Simulation summary

formula & case & method & remark & result \\
\hline
SiO$_2$ film on the Si(110) substrate & O vacancy (charge 0; 5.5 Å into the amorphous SiO2 from the interface; nearest its centre are Si at 1.3 Å, Si at 1.4 Å and O at 2.4 Å) in a stack & PBEsol on HSE06 geometries & atoms' shifts narrowly missed their lab check; one small model of the interface & initial-state O 1s BE with the defect minus that without it, for one atom 3.2 Å from the defect center 0.06 eV; initial-state O 1s BE with the defect minus that without it, for one atom 3.5 Å from the defect center 0.04 eV; defect-induced Si 2p BE shift without final-state effects (one atom 3.8 Å from the defect center, lower signed value of the 2 site types there) 0.02 eV; initial-state Si 2p BE shift due to the defect for the atom with the higher of 2 distinct values 3.8 Å from its center 0.08 eV; defect-induced Si 2p BE shift without final-state effects (one atom 4.0 Å from the defect center, lower signed value of the 2 site types there) 0.03 eV; defect-induced initial-state Si 2p binding-energy shift averaged over 2 atoms 4.0 Å from the defect center (higher-valued of 2 site types at that distance) 0.10 eV \\
non-crystalline HfO$_2$ layer over a non-crystalline SiO$_2$ underlayer & Ti on Hf's site (charge -3; spin moment 1 μB; at the interface; nearest its centre are Ti at 0.0 Å, O at 2.0 Å and O at 2.0 Å) in a stack & PBEsol on HSE06 geometries & atoms' shifts narrowly missed their lab check; one small model of the interface; includes a wider rearrangement of the stack; atoms move off their sites & initial-state O 1s BE with the defect minus that without it, for one atom 2.8 Å from the defect center -1.10 eV; initial-state Si 2p BE with the defect minus that without it, for one atom 2.9 Å from the defect center -0.66 eV; initial-state Hf 4f BE with the defect minus that without it, for one atom 3.0 Å from the defect center -0.68 eV; initial-state Hf 4f BE with the defect minus that without it, for one atom 3.1 Å from the defect center -0.39 eV; initial-state O 1s BE with the defect minus that without it, for one atom 3.5 Å from the defect center -0.88 eV; mean initial-state Si 2p core-electron binding energy shift (ΔCEBE) induced by the defect on 2 atoms lying 3.5 Å from its centre -0.46 eV \\